Simulation summary

crystal & space group & method & remark & result \\
\hline
Al$_{4}$SnSiS$_{2}$ & I$\bar{4}$ & LDA & - & elastic stiffness c13 47.89 GPa; elastic stiffness c33 95.92 GPa; elastic stiffness c44 41.57 GPa; VRH Poisson's ratio 0.285; polycrystalline longitudinal elastic wave velocity v$_{l}$ 6.003 km/s; transverse sound velocity v$_{t}$ of the polycrystalline aggregate 3.293 km/s \\
AgInSiTe$_{4}$ & I$\bar{4}$ & PBEsol & - & elastic stiffness c13 23.78 GPa; elastic stiffness c33 44.52 GPa; elastic stiffness c44 21.92 GPa; VRH Poisson's ratio 0.268; polycrystalline longitudinal elastic wave velocity v$_{l}$ 3.091 km/s; transverse sound velocity v$_{t}$ of the polycrystalline aggregate 1.739 km/s \\
LaCo2Sn2B & P4/mmm & PBEsol & doubtful: it relaxed to a cell whose proportions differ from the given one's by over 8% & elastic stiffness c13 76.65 GPa; elastic stiffness c33 177.2 GPa; elastic stiffness c44 75.92 GPa; maximum local spin moment 0.639 μ_B; VRH Poisson's ratio 0.283; polycrystalline longitudinal elastic wave velocity v$_{l}$ 4.987 km/s \\
Mn2FeZn & P4/mmm & HSE06 & doubtful: it relaxed to a cell whose proportions differ from the given one's by over 8% & elastic stiffness c13 79.50 GPa; elastic stiffness c33 138.8 GPa; elastic stiffness c44 86.37 GPa; maximum local spin moment 4.134 μ_B; VRH Poisson's ratio 0.240; polycrystalline longitudinal elastic wave velocity v$_{l}$ 4.990 km/s \\
Pt$_{2}$Ge & I4/mmm & PBEsol & - & elastic stiffness c13 172.5 GPa; elastic stiffness c33 221.1 GPa; elastic stiffness c44 57.25 GPa; VRH Poisson's ratio 0.376; polycrystalline longitudinal elastic wave velocity v$_{l}$ 4.213 km/s; transverse sound velocity v$_{t}$ of the polycrystalline aggregate 1.875 km/s \\
BaAgZn$_{2}$ & R$\bar{3}$m & PBEsol & - & elastic stiffness c13 21.25 GPa; elastic stiffness c33 58.28 GPa; elastic stiffness c44 7.98 GPa; polarization-averaged intraband plasma energy 5.027 eV; basal-plane Drude plasma energy ħω_p 5.624 eV; Drude plasma frequency for light polarized along c 3.541 eV \\
Ca2Ga2S5 & P-3m1 & rVV10 & - & elastic stiffness c13 21.49 GPa; elastic stiffness c33 62.93 GPa; elastic stiffness c44 15.84 GPa; VRH Poisson's ratio 0.285 \\
Cs2CdGeS4 & I-4 & HSE06 & - & elastic stiffness c13 19.94 GPa; elastic stiffness c33 26.37 GPa; elastic stiffness c44 11.40 GPa; VRH Poisson's ratio 0.330; polycrystalline longitudinal elastic wave velocity v$_{l}$ 3.274 km/s; transverse sound velocity v$_{t}$ of the polycrystalline aggregate 1.650 km/s \\